Computed values

At the PET-OMat-S (machine-learned potential) level, TiNbRu2 (P4/mmm, #123) (uniaxial strain ∥ [110]: -2.25%, transverse dimensions constant) shows an energy relative to the unstrained structure of 7.942 meV per atom and a uniaxial normal stress (compression negative) of -7.557 GPa.
At the PBE level, HfSi2O6 (C222) (+1.5% shear strain between [001] and [100]) shows a conduction-band effective mass of 0.58 m0.
According to PBEsol, NaBiS2 (R-3m) has a mean atomic volume of 23.4 Å³/atom.
At the PBEsol level, NaNb4O5F (P4/mmm) shows an electronic density of states near the Fermi level (within about 0.4 eV) of 0.237 states/eV per atom.